Simulation summary

Formula, Symmetry, System, Method, Remark, Result
SiSeBr2, No. 12, -, r2SCAN meta-GGA, -, DOS within ~0.2 eV of E_F 0.257 states/eV per atom
Ti4NbN5, I4/mmm, on the lattice of Hf4NbN5, optB88-vdW, doubtful, DOS within ~0.2 eV of E_F 0.539 states/eV per atom
TiPt3Si3Ge, No. 6, -1% strain applied along the [010] axis, GGA-PBE, -, "DOS within ~0.2 eV of E_F 0.566 states/eV per atom; energy relative to the unstrained structure 0.595 meV atom⁻¹; uniaxial stress (+ tensile, − compressive) -1.078 GPa"
La3AlB, Pm-3m, on the lattice of La3AlC, LDA+SOC, -, DOS within ~0.2 eV of E_F 0.982 states/eV per atom